First-principles data

compound	space group	method	result
Ca2InRh3O8	R3m	r²SCAN	C11 240 GPa; C12 145 GPa; C13 113 GPa; C33 199 GPa; C44 21.0 GPa; C14 15.7 GPa
Ca4LaO(BO3)3	Cm	r²SCAN	electron DOS effective mass 1.0 m_0; Nc at 300 K 2.7e+19 cm⁻³; energy difference between the first and second conduction bands 0.31 eV; effective mass (holes) 2.4 m_0; DOS effective mass m*_DOS (holes) 2.5 m_0; NV (300 K) 9.9e+19 cm⁻³